{"formula": "Mg5Rh2Zn5", "sg": "C2/m", "xc": "r2SCAN meta-GGA", "nearest-neighbour bond length d(Rh–Zn) [angstrom]": 2.51, "nearest-neighbour bond length d(Mg–Zn) [angstrom]": 2.67}
{"formula": "Y2ScZn2", "sg": "P4/mbm", "xc": "r2SCAN meta-GGA", "shortest Zn–Zn bond length [angstrom]": 2.83, "nearest-neighbour bond length d(Y–Zn) [angstrom]": 2.95, "nearest-neighbour bond length d(Sc–Zn) [angstrom]": 3.13}
{"formula": "orthorhombic Ca2Au6In3", "sg": "Cmmm, orthorhombic", "xc": "r2SCAN meta-GGA", "shortest Au–Au bond length [angstrom]": 2.70, "nearest-neighbour bond length d(Au–In) [angstrom]": 2.78, "nearest-neighbour bond length d(Ca–Au) [angstrom]": 3.03}
{"formula": "LiCr3Cl8", "sg": "R-3m", "xc": "r2SCAN+U+rVV10", "nearest-neighbour bond length d(Cr–Cl) [angstrom]": 2.41, "nearest-neighbour bond length d(Li–Cl) [angstrom]": 2.52}